At the r²SCAN level, filled skutterudite BaPt<sub>4</sub>Ge<sub>12</sub> shows a mean Bader charge (Ba) of 1.28 e, a mean Bader charge (Pt) of -0.96 e and a mean Bader charge (Ge) of 0.21 e.